Crystal	Case	Method	Remark	Result
H-terminated Ge(100)-(2×1) with one H per dimer atom	reaction Ge-H* + BCl3 → Ge-Cl* + BHCl2 (ligand's swap with surface hydrogen), 1.28 nm² slab cell	transition-state theory on ωB97M-V//r2SCAN+rVV10	not checked against measurements	log10 of the rate of crossing the barrier in s⁻¹ (from the gas at 1 Torr, per free site, 100 °C) -2.9; log10 of the rate of crossing the barrier in s⁻¹ (from the gas at 1 Torr, per free site, 200 °C) -2.0; log10 of the rate of crossing the barrier in s⁻¹ (from the gas at 1 Torr, per free site, 300 °C) -1.3; log10 of the rate of crossing the barrier in s⁻¹ (from the gas at 1 Torr, per free site, 400 °C) -0.9; log10 of the rate constant of crossing the barrier in s⁻¹ (from the adsorbed state, 100 °C) 5.8; log10 of the rate constant of crossing the barrier in s⁻¹ (from the adsorbed state, 200 °C) 7.2
α-cristobalite SiO₂(101) with a single-silanol density of 4.9 nm⁻²	reaction O-SnCl3* + H2O → O-SnCl2(OH)* + HCl (co-reactant's ligand exchange; following O-H* + SnCl4 → O-SnCl3* + HCl; the grafted Sn is bonded to one O of the surface), periodic cell with a 1.63 nm² cross section	transition-state theory on rev-vdW-DF2//r2SCAN+rVV10	r2SCAN+rVV10 missed its lab check on barriers; the products lie above the transition state	log10 of the rate of crossing the barrier in s⁻¹ (from the gas at 1 Torr, per free site, 200 °C) 2.6; log10 of the rate of crossing the barrier in s⁻¹ (from the gas at 1 Torr, per free site, 300 °C) 2.4; log10 of the rate of crossing the barrier in s⁻¹ (from the gas at 1 Torr, per free site, 400 °C) 2.3; log10 of the rate constant of crossing the barrier in s⁻¹ (from the adsorbed state, 100 °C) 1.8; log10 of the rate constant of crossing the barrier in s⁻¹ (from the adsorbed state, 200 °C) 4.0; log10 of the rate constant of crossing the barrier in s⁻¹ (from the adsorbed state, 300 °C) 5.4